DFT results

According to DD-r2SCAN + one-dimensional multiphonon theory with HSE06 coupling, a magnesium-for-hafnium substitution next to an oxygen vacancy defect (MgHf–VO) in monoclinic HfO$_{2}$ (at the O site with 3 Hf neighbors (average distance 2.08 Å), spin moment 1 μB in the -1 charge state and 0 μB in the -2 charge state, with the -2 charge state in a metastable structure) (remark: such values missed their lab check badly, and real capture can be far faster) has an electron capture cross section by direct multiphonon emission at 300 K for the defect in charge state -1 of 3.5e-17 cm². At the BEEF-vdW on rev-vdW-DF2 geometries level, an ordered monolayer of the phosphonic acid C6H7O3P (R-PO(OH)2 → RPO3H* + H*, R = phenyl, H* on a surface anion) on clean AlN(10$\bar{1}$0) surface (surface density 2.59 molecules per nm², 2 in each cell) (remark: this kind of calculation missed its lab check; such changes were mostly too negative; protons moved, so the layer isn't quite the equation's product) shows a ΔΦ (vacuum level shift, no band bending) of 0.74 eV. According to LAK on r2SCAN geometries, an O atom (bonded to 1 Ga and 3 Zn at 1.81 to 2.36 Å) in amorphous 1:3:6 indium-gallium-zinc oxide (defect-free, melt-quenched sample 5) (remark: such values missed their lab check; a learned potential made the glass) has a ¹⁷O quadrupole coupling C_Q (eQV_zz/h) of 3.89 MHz. At the r²SCAN level, an additional niobium atom in the amorphous Mo$_{2}$C matrix (atom relaxed after insertion at the largest voids, unweighted mean over sites) (remark: a learned potential made the glass) shows a Bader charge of Nb at the saddle point of the lowest-barrier hop of 1.04 e, a volume of the Bader basin of Nb at the easiest hop's saddle of 14.0 Å³, a magnetic moment of Nb at the easiest hop's saddle of 0 μ_B and a minimum Nb–neighbour separation at the saddle point of the most facile hop of 2.20 angstrom.